SevenNet-0 (machine-learned potential) gives ordered Cs2.5K0.5P (P-6m2) a compression modulus of 13 GPa.